Calculations on a neutral Cu-on-Au antisite (site 1 of 2) in Au$_3$Cu$_5$Sn$_8$ (P-3m1, trigonal) (48-atom cell, from the pure elements) with SG4 (remark: doubtful: it includes the strain energy of another functional's geometry) yield a defect formation enthalpy ΔH$_f$ of 0.50 eV.
Calculations on a neutral missing O atom (site 2 of 2) in La$_4$Cu$_3$S$_4$O$_4$ (Fmm2, orthorhombic) (30-atom cell, from the pure elements) with r2SCAN yield a defect formation enthalpy ΔH$_f$ of 3.41 eV.
Calculations on a neutral missing Sn atom (site 3 of 3) in Sn$_5$Ge$_{11}$ (P-4m2, tetragonal) (32-atom cell, Sn-rich) with HSE06 (remark: doubtful: it includes the strain energy of another functional's geometry) yield a defect formation enthalpy ΔH$_f$ of 2.14 eV.
With PBEsol, we obtain for a neutral Ga-on-Y antisite in Mg$_3$Y$_3$CuZnGa (P3, trigonal) (27-atom cell, from the pure elements) a defect formation enthalpy ΔH$_f$ of 1.41 eV.